First-principles data

We ran rev-vdW-DF2 on S1 Se3 W2 in P-3m1 (ordered, space group P-3m1, 20% unlike pairs) and found that its formation energy is -0.65 eV per atom.
We ran DFT-PBEsol on hafnium platinum sulfide (HfPtS4) in P-4m2 and found that its density is 7.680 g/cm³, its mean distance to the nearest neighbour is 2.533 Å, its lattice constant a is 4.227 Å, its lattice constant c is 6.074 Å and its mean distance from the Pt site to its 8 nearest neighbours is 2.588 Å.
We ran DFT-PBE on the Ir-Au-Cd-Al compound IrAuCd4Al2 in R3m and found that its volume is 20.4 Å³ per atom.
We ran PBE+U on Sr2MnV2O9 in P21 and found that its largest spin moment on one atom is 1.960 μB.